Computed values

| crystal | symmetry | case | functional | remark | result |
|---|---|---|---|---|---|
| the reaction CHCHO* → CHCO* + H* on Ir(100) | - | - | r²SCAN+rVV10//rev-vdW-DF2 | not checked against measurements | reaction energy with each species adsorbed separately -0.15 eV |
| alpha-Al2O3 | R-3c | C on O's site next to Zn on Al's site, charge 0, spin 1/2, about C1 symmetry, nucleus: O with 3 Al at 1.82 to 2.03 Å and 1 Zn at 2.11 Å, 2.55 Å from the atom with the most spin | r²SCAN on HSE06 geometries | this charge is never the stable one | eQV_zz/h at the ¹⁷O nucleus 1.63 MHz; atomic spin population (Voronoi partitioning) 0.070 electrons |
| Os | P63/mmc | Te_Os at the (0001) I2 stacking fault | RPBE on r²SCAN geometries | not checked against measurements; the reference site may not be converged | E_seg at the site nearest the fault plane, negative for binding -1.017 eV |
| w-AlN | - | Pd substituting for Al, charge -2, spin 1/2, about Cs symmetry, nucleus: Al with 4 N at 1.81 to 1.91 Å, 3.2 Å from the atom with the most spin | DFT-HSE06 | the isotropic part lacks core polarization | aluminum-27 A-tensor principal value closest to zero 1.98 MHz; intermediate-magnitude principal value of the ²⁷Al hyperfine tensor 2.60 MHz; aluminum-27 A-tensor principal value with the largest magnitude 3.78 MHz |
| α-quartz SiO2(10-10) with 7.6 vicinal silanols per nm², after adsorbing 1.5 HF per nm² | - | 1.31 nm² cell | r²SCAN+rVV10 | - | mean atoms-in-molecules (AIM) charge by Bader partitioning for added F with Si coordination number 1 -0.87 e; r(F-Si), average bond length for added F atoms bonded to 1 Si 1.591 Å |
| non-crystalline Al2O3 layer over a non-crystalline In3GaZn2O8 underlayer | - | In atom (bonded to 6 O at 1.99 to 2.46 Å; 3.6 Å from the defect's centre; 6.6 Å into the amorphous In3GaZn2O8 from the other interface) at an O vacancy (charge +2; 6.8 Å into the amorphous In3GaZn2O8 from the interface) in a stack | DFT-HSE06 | one small model of the interface; includes a wider rearrangement of the stack; an unsure alignment | indium partial atomic charge (IAO scheme, ground state) 1.19 e |
| m-HfO2 | - | Sc substituting for Hf complexed with W substituting for Hf, charge 0, spin 1/2, about C1 symmetry, nucleus: Hf with 7 O at 2.04 to 2.29 Å, 3.39 Å from the atom with the most spin | DFT-HSE06 | hardly checked against measurements for such a metal; the isotropic part lacks core polarization | isotropic hyperfine coupling constant of ¹⁷⁷Hf 6.43 MHz; dipolar ¹⁷⁷Hf hyperfine coupling constant T (A∥ = a_iso + 2T) 0.73 MHz |
| aqueous cleavage of the Si-O bond of Si-OH at a corner of the cage Si4O6, whose other corners bear H (a cluster model of SiO2) by acid hydrolysis with H3O⁺ | - | microsolvated by 3 extra waters, 1 mol/L etchant, associative route | ωB97M-V/C-PCM//B3LYP-D4 | this method missed its lab check; probably too high, as the hydronium must stay beside the bond | activation free energy at 25 °C (largest rise from the reactants or any earlier minimum) 83.5 kJ mol⁻¹; per-bond log10 TST rate (rate in s⁻¹) for 1 M etchant at T = 25 °C -1.8 |
| amorphous In-Ga-Zn oxide (In:Ga:Zn = 3:1:2) | - | O atom (bonded to 3 In and 1 Zn; 3.94 Å from the defect) at an O vacancy holding two H (charge 0; as two H on metals; the missing O was bonded to 2 In, 1 Ga and 1 Zn; nearest metals In at 2.0 Å, In at 2.2 Å, Ga at 2.3 Å, Zn at 2.8 Å and Ga at 3.3 Å) | HSE06 on r²SCAN geometries | such values missed their lab check; a learned potential made the glass; includes a lasting rearrangement of the glass | oxygen-17 quadrupolar coupling C_Q 1.54 MHz |
| Mo3Si | Pm-3n | Cu diffusing by the vacancy mechanism, at a Mo lattice site with a paired Mo vacancy, rich limits bounded by the pure elements or by spontaneously forming vacancies, no competing compounds included | optB86b-vdW on r²SCAN geometries | the same calculation in r2SCAN missed its lab check; an upper bound; diffusion in real samples may be far faster | diffusion activation energy at the equilibrium vacancy concentration under Mo-rich conditions 3.75 eV; diffusion activation energy at the equilibrium vacancy concentration under Si-rich conditions 3.34 eV |
| 2H-WSe2 | P63/mmc | Cl on Se's site next to Re on W's site, 2H polytype, at the measured lattice, charge 0, atom: Se with 1 Re at 2.44 Å and 2 W at 2.52 Å, 2.4 Å from the defect | DFT-r2SCAN | - | net Bader charge on Se in the ground state -0.50 e; shift in the QTAIM atomic charge of Se from its value in the defect-free crystal 0.04 e |
| amorphous In-Ga oxide (In:Ga = 1:2) | - | Ga atom (bonded to 5 O; 3.89 Å from the defect) at interstitial H (charge -1; as H on metal; nearest metals Ga at 1.5 Å, In at 2.7 Å, Ga at 2.8 Å, Ga at 3.5 Å and Ga at 3.6 Å) | HSE06 on r²SCAN geometries | such values missed their lab check; a learned potential made the glass; usually not the lowest form at this charge; includes a lasting rearrangement of the glass | ⁷¹Ga quadrupole coupling C_Q (eQV_zz/h) -25.3 MHz |
| pristine MgO (100) facet | - | C atom (bonded to H, 2 C and Co; one of 5 alike) of intact adsorbed CoCp(CO)2, coverage 0.71 × 10¹⁴ cm⁻² | r²SCAN on r²SCAN+rVV10 geometries | - | C Bader charge (ground state) -0.03 e; spread of the C 1s initial-state shifts across like atoms (highest minus lowest) 0.43 eV |
| bare Nb(110) | - | ordered monolayer of the amine C4H11N (R-NH2 → RNH2*, R = butyl), 3.72 molecules per nm², 2 per cell | rev-vdW-DF2 | - | count of tail torsion angles in the gauche state 0 per cell; mean molecule–substrate bond count 1 per molecule; average adsorbate–substrate bond length d(N–Nb) 2.37 Å |
| 6-atom indium cluster on the (111) surface of rhodium | - | before reaction with the surface | r²SCAN+rVV10 | this method missed its lab check; a larger cell may hold a lower, longer shape; the program warned about an electronic state; the slab's magnetism may be an artefact | relative energy of the upright or heaped isomer with respect to the flat-lying isomer 1.22 eV |
| the reaction SiHOC(CH3)(CHC(CH3)(O))* → acac* + SiH* on Pt(111) | - | acac: acetylacetonate | RPBE//rev-vdW-DF2 | not checked against measurements | reaction energy with each species adsorbed separately 0.66 eV |
| Si(110) with a single hydrogen atom chemisorbed on each first-layer silicon atom | - | etch step (*Si)(*SiH)2SiH + H2O(g) + H2O(g) → (*SiH)2SiH(OH) + *SiH + H2O(g) (H2O breaking the Si-Si back bond, with a second H2O as the proton's relay), 1.25 nm² surface cell | r²SCAN+rVV10 | - | length of the newly formed Si–O bond in the product 1.67 Å; length of the newly formed Si–H bond in the product 1.49 Å |
| polar orthorhombic (Pca21) Hf0.5Zr0.5O2 | - | (101) film, 0% biaxial strain, Hf16Zr16O64 SQS cell, homogeneous polarization switching via the tetragonal phase | HSE06 on r²SCAN+rVV10 geometries | not checked against measurements | polarization switching barrier 61.1 meV per formula unit |
| gas-phase dissociation Co(MeCp)(chd)⁺ → Co(MeCp) + chd⁺ | - | chd: 1,3-cyclohexadiene | ωB97M-V//ωB97X-D3(BJ) | not checked against measurements; the double hybrid and the other functionals disagree | ΔE of dissociation at 0 K 4.11 eV |
| [Cu(Me-amd)]2 + Al(CH3)3 thermal ALD process for Cu on Cu(111) | - | doses: 10 Pa for 2 s then 100 Pa for 10 s, with 5 s purges, Me-amd: N,N'-dimethylacetamidinate | a mean-field microkinetic model on r²SCAN+rVV10//rev-vdW-DF2 (worse than guessing on published processes) | this model missed its lab check; the precursor already loosens a ligand as it lands; the model has no sink for the precursor's carbon, so any that stays limits growth; unlimited, CVD-like growth from an endless supply of gas, with solid AlN favoured | net Cu GPC at 300 °C 34000 atoms/nm²; net Cu GPC at 400 °C 240000 atoms/nm² |
| the second transition state in the aqueous oxidation of the Si-H bond of Si(OSiH3)(SiH3)2-H (a cluster model of silicon's native oxide) by peracetic acid with HF | - | 3 further explicit waters, etchant at 1 mol/L, its parts already together, multistep oxidation; at this point: H-O forms, Si-H breaks, O-O breaks and 3 H transfers | ωB97M-V/SMD//B3LYP-D4 | - | Si(central)–H(leaving) Wiberg index 0.62; IAO atomic charge at the Si centre 0.78 e; IAO charge on the leaving H -0.19 e |
| Co | P63/mmc | cleavage along a (0001) plane doped with Ir at Co sites, Γ_Ir = 4.78 nm⁻² (1 per 4 primitive 2D cells), cell charge q = 0, cleaved between atomic planes spaced by 1.98 Å | DFT-PBEsol | - | maximum atomic moment m_max at a rigid cleavage opening of 0.25 Å 1.78 μB; maximum atomic moment m_max at a rigid cleavage opening of 0.45 Å 1.79 μB; maximum atomic moment m_max at a rigid cleavage opening of 0.52 Å 1.79 μB; maximum atomic moment m_max at a rigid cleavage opening of 0.65 Å 1.79 μB; maximum atomic moment m_max at a rigid cleavage opening of 0.9 Å 1.79 μB; maximum atomic moment m_max at a rigid cleavage opening of 1.4 Å 1.78 μB |
| zinc blende GaN with Be on 8.33% of the cation sites and Sn on 8.33% of the cation sites | - | stress-free, one quasi-random Ga40Be4Sn4N48 cell | DFT-r2SCAN | not checked against measurements | a lattice parameter 4.496 Å |
| Ge(111) terminated with one Br per outermost Ge atom | - | etch step (*Ge)3GeBr + NH3(g) → (*Ge)3Ge(NH2) + HBr(g) (NH3 replacing Br), 1.25 nm² surface cell | r²SCAN+rVV10 | this method missed its lab check on barriers; a higher saddle may lie on the way; other bonds change too | Ea from the adsorbed state 0.98 eV; ETS relative to the separated reactants 0.82 eV; transition-state energy relative to the adsorbed products 0.40 eV; overall energy barrier, desorption included (largest energy rise from any state to any later state) 0.98 eV |